Computed values

compound, symmetry, functional, saturation magnetization [T], spin polarization at EF [%]
Y-Ga-Bi compound Y5Ga2Bi2, "Cmce, no. 64", r2SCAN+rVV10, 0.046, 79